According to GGA-PBEsol, neutral C in an interstitial position in intermetallic LaRu (P6_3/mmc) (relative to the pure elements, supercell of 32 atoms) (remark: doubtful) has an E_f of 0.96 eV. At the GGA-PBEsol level, the (001) surface of intermetallic Mg4Sn3 (Immm) (t_film = 11.3 Å) shows a specific surface energy of 0.75 J/m^2. At the r²SCAN level, the (11-20) surface of scandium indium nitride ScIn2N3 (P3m1) (t_film = 3.5 Å) shows a specific surface energy of 1.38 J/m^2. According to r²SCAN, a Cu dopant on an Ag site in intermetallic Mo5Ag2 (I4/mmm) (1/10 substitution) has a substitutional energy of -0.33 eV. According to MS0, Zn at a substitutional site (site 1 of 2) in graphite (carbon) (P6_3/mmc) (1/48 substitution) (remark: doubtful) has a total magnetic moment per cell of 0.223 μ_B and a highest spin moment of any atom of 0.032 μ_B. According to HSE06, BaSr2CaO4 (P4/mmm) has a G_VRH of 54.32 GPa, an E_VRH of 135.4 GPa, a Hill-averaged Poisson ratio of 0.247, a polycrystalline longitudinal sound velocity of 5.733 km/s, a transverse wave speed cT in a polycrystalline solid of 3.324 km/s and a Debye temperature derived from elastic moduli of 422.3 K. According to HSE06, an Ag dopant on a Sn site in tetragonal tin monoxide (1/16 substitution) (remark: doubtful: it includes the strain energy of another functional's geometry) has a substitutional energy of 1.88 eV. According to r²SCAN, an Al dopant on a Ge site in rhodium germanide Rh3Ge2 (P-3m1) (1/12 substitution) has a unit cell dimension a of 4.077 Å, a cell length c of 5.186 Å, an average distance from the impurity site to the 8 nearest atoms of 2.538 Å and a change in average atomic volume of -0.368 %. According to HSE06, the (10-10) surface of zirconium iron silicide Zr2Fe3Si (P6_3/mmc) (t_film = 12.8 Å) has a vacuum work function of 3.76 eV. At the SOGGA level, a neutral vacant Si site (6-fold site) in platinum palladium silicide Pt2PdSi4 (R-3m) (relative to the pure elements, supercell of 28 atoms) (remark: doubtful: it includes the strain energy of another functional's geometry) shows an E_f of 1.67 eV. At the vdW-DF3-opt1 level, a neutral vacant Ag site in intermetallic Sr6AgIn (C2/m) (supercell of 32 atoms) shows a density of states N(E) averaged over approximately EF ± 0.4 eV of 1.043 states/eV per atom. According to MACE-MPA-0 (machine-learned potential), Ti6CBi2 (I4/mmm) (remark: doubtful: it relaxed to a cell whose proportions differ from the given one's by over 8%) has a volume per atom of 16.9 Å3/atom. According to GGA-PBEsol, the (11-20) surface of SrSn2Ge2 (P-3m1) (9.6 Å film) has a specific surface energy of 0.58 J/m^2. At the vdW-DF-C09 level, BaAg2SnS2Se2 (C2) shows a calculated band gap of 0.33 eV. According to r²SCAN, the (001) surface of intermetallic Rh4Co (C2/m) (t_film = 16.8 Å) has an average nearest-neighbor distance of 2.583 Å, a z_max − z_min of the slab's atomic positions of 15.45 Å and a closest atom–atom distance of 2.513 Å. According to r²SCAN, a neutral Zn vacancy (site 2 of 3) in MgCu4Zn3 (P4/mmm) (32-atom cell) has a maximum host-atom displacement Δr_max of 0.093 Å. At the PET-OMat-S+D3(BJ) (machine-learned potential) level, the (100) surface of IrSiTe (P2_1/c) (t_film = 11.5 Å) shows a specific surface energy of 1.29 J/m^2. At the HSE06 level, neutral N in an interstitial position in intermetallic BaAuZnIn (R3m) (relative to the pure elements, supercell of 32 atoms) (remark: doubtful: it includes the strain energy of another functional's geometry) shows an E_f of -0.31 eV. At the LDA level, Zn substituting for Mg in MgSn2 (R32) (1 in 8) (remark: doubtful) shows a density of states N(E) averaged over approximately EF ± 0.4 eV of 0.413 states/eV per atom. According to mBEEF, the (101) surface of lanthanum palladium oxide La2PdO2 (I4/mmm) (t_film = 11.3 Å) (remark: doubtful: it includes the strain energy of another functional's geometry) has a specific surface energy of 0.49 J/m^2. At the PBEsol+SOC level, the (001) surface of CeScSi (I4/mmm) (7.8 Å film) shows a magnetization M of 0.50 μB/atom. According to rev-vdW-DF2, the (001) surface of AuCu (I41/amd) (12.0 Å film) (remark: doubtful) has a density of states N(E) averaged over approximately EF ± 0.2 eV of 0.382 states/eV per atom. According to WC, the (11-20) surface of magnesium cadmium mercury telluride MgCd2HgTe4 (R3m) (t_film = 4.6 Å) has an ionisation energy of 5.48 eV. According to GGA-PBEsol, the (100) surface of InAlAsSb (Pmn2_1) (t_film = 19.5 Å) has a CBM depth below vacuum of 4.01 eV.